Computed values

Formula	System	Theory	Remark	Core-level F 1s binding-energy shift (relative to F bonded to Mo in gaseous MoF6) [eV]
hydroxylated m-HfO₂(001) slab with 7.6 bridge-bonded OH per nm² of surface	F atom (bonded to Mo; F-Mo 1.85 Å; one of 3 alike) of intact adsorbed MoF6, at a coverage of 0.95/nm²	PBEsol ΔSCF on r²SCAN+rVV10 geometries	not checked against measurements; at best metastable, as a reacted form is lower; less sure, as electrons probably drifted into a level that the hole pulls down	-3.54